{"formula": "c-BN", "case": "Fe_B, charge -1, spin 2, about D2d symmetry, nucleus: B with 4 N at 1.51 to 1.59 Å, 2.59 Å from the atom with the most spin, mean of 4 alike", "xc": "HSE06", "CQ(¹¹B) [MHz]": -0.56, "ηQ": 0.50, "site spin magnetisation (Voronoi-cell integration) [electrons]": 0.015, "PAW-sphere s spin population of the atom [electrons]": 0.002, "net p-electron spin within the atom's projector augmented-wave sphere [electrons]": 0.003}